{"formula": "bare Co(0001)", "case": "Ge atom (bonded to 4 Co of the surface) of reacted GeCl4 (split into Ge (on Co) and 4 × Cl (on Co)), coverage 1.19 per nm²", "xc": "r²SCAN+rVV10", "remark": "other products may be lower", "shortest Ge(adsorbate)–Co(surface) bond length [Å]": 2.30, "max. Ge-Co bond length (adsorbate-substrate) [Å]": 2.84, "height h above the top non-H atom of the adsorbate-free slab [Å]": 1.9}